{"compound": "La3Y5Mg5Zn2", "space_group": "I4mm, #107", "method": "r²SCAN", "maximum local moment m_max [μB]": 0.22, "net magnetization [T]": 0.04, "abs(P(EF)) [%]": 2, "energy by which FM order is favored over the best competing order [meV per magnetic atom]": 0.0}
{"compound": "Hf2NbRe3", "space_group": "Amm2, #38", "method": "r²SCAN", "heat of formation [eV atom⁻¹]": -0.4}
{"compound": "TlSrFe4O7", "space_group": "R3m, #160", "method": "r²SCAN", "theoretical minimum direct band gap [eV]": 0.96}
{"compound": "Tl2SnTe2", "space_group": "R-3m, #166", "method": "r2SCAN+rVV10", "atomic volume [Å³ per atom]": 33}
{"compound": "cotunnite-type strontium hydride", "space_group": "Pnma, #62", "method": "r²SCAN", "heat of formation [eV atom⁻¹]": -0.7, "measured": "formation enthalpy = -177 kJ/mol, or -0.611 eV/atom (α, PbCl2 type, 298 K)"}
{"compound": "RbCuO", "space_group": "I41/amd", "method": "r²SCAN", "density ρ [g cm⁻³]": 3.83, "atomization energy per atom [eV atom⁻¹]": 3.47}
{"compound": "Li2CdO2", "space_group": "I4/mmm, #139", "method": "the learned potential PET-MAD, at its own relaxed structure and not DFT's", "equilibrium volume predicted by a machine-learned interatomic potential [Å³ per atom]": 13.84, "MLFF-predicted E_form after MLFF relaxation [eV atom⁻¹]": -1.573, "ΔE_MLIP vs. competing phases (all phases MLIP-relaxed) [meV/atom]": 135}
{"compound": "LaPdSi3", "space_group": "I4mm, #107", "method": "r²SCAN", "density ρ [g cm⁻³]": 5.95, "energy relative to the most stable decomposition products [meV/atom]": 5, "atomization energy per atom [eV atom⁻¹]": 5.13, "DOS at EF [per eV per atom]": 0.25}
{"compound": "Er2Cl3", "space_group": "C2/m, #12", "method": "vdW-DF3-opt2", "heat of formation [eV atom⁻¹]": -2.0}
{"compound": "Ca3AlSb3", "space_group": "Cmce", "system": "gap: HSE06, wavelength: 589, thickness: 500", "method": "r2SCAN+rVV10 with independent particles and HSE06's gap", "spread in the absorption edge across light polarizations [eV]": 0.20, "linear absorption coefficient at a wavelength of 589 nm [per μm]": 12.92, "theoretical maximum solar cell efficiency for a film 500 nm thick [%]": 18.9, "independent-particle electronic dielectric constant": 9.97}
{"compound": "CoAl(BO3)2", "space_group": "R-3", "method": "r2SCAN+U", "density ρ [g cm⁻³]": 4.28, "energy relative to the most stable decomposition products [meV/atom]": 29}
{"compound": "Rb2NaCoCl6", "space_group": "Immm, #71", "method": "r2SCAN+U", "density ρ [g cm⁻³]": 2.94, "energy relative to the most stable decomposition products [meV/atom]": 45}
{"compound": "BaCoSiO4", "space_group": "P63", "system": "double counting: following, kelvin: 1200", "method": "PBEsol+DMFT at 1200 K, paramagnetic", "max. long-lived local moment mz (DMFT, PM phase) [μB]": 2.9, "max. local √⟨m_z²⟩ (DMFT) [μB]": 2.89}
{"compound": "Zr8O", "space_group": "P-3m1, #164", "method": "r²SCAN", "theoretical band gap [eV]": 0.0}
{"compound": "CeNi4IrAs3", "space_group": "Cmc2_1, #36", "method": "GGA-PBE", "maximum local moment m_max [μB]": 0.66, "net magnetization [T]": 0.00, "abs(P(EF)) [%]": 0.0, "energy by which FM order is favored over the best competing order [meV per magnetic atom]": -3}
{"compound": "CuPtF6", "space_group": "P-1", "method": "r2SCAN+rVV10", "density ρ [g cm⁻³]": 6.60, "energy relative to the most stable decomposition products [meV/atom]": -70, "atomization energy per atom [eV atom⁻¹]": 3.62}
{"compound": "Ba3Si6O12N2", "space_group": "P-3", "method": "r2SCAN+rVV10", "heat of formation [eV atom⁻¹]": -3.0}
{"compound": "Cs2TlSn2", "space_group": "C2/c", "method": "GGA-PBE", "net spin moment [μB per atom]": 0.0}
{"compound": "KMnBr2Cl2", "space_group": "R-3, #148", "method": "GGA-PBE", "heat of formation [eV atom⁻¹]": -1.2}
{"compound": "Cs2GaH4I", "space_group": "P2_1/m, #11", "method": "r²SCAN", "energy relative to the most stable decomposition products [meV/atom]": 15}
{"compound": "rubidium orthoborate", "space_group": "P-1, #2", "method": "GGA-PBE", "atomic volume [Å³ per atom]": 22}
{"compound": "Na2HoScO4", "space_group": "P2/m, #10", "method": "optB86b-vdW", "density ρ [g cm⁻³]": 5.24}
{"compound": "La2Fe5Ni12", "space_group": "R32, #155", "method": "r²SCAN", "maximum local moment m_max [μB]": 3.00, "net magnetization [T]": 0.93, "abs(P(EF)) [%]": 61, "energy by which FM order is favored over the best competing order [meV per magnetic atom]": 52}
{"compound": "NbPSe3", "space_group": "R-3, #148", "method": "r²SCAN", "atomic volume [Å³ per atom]": 23}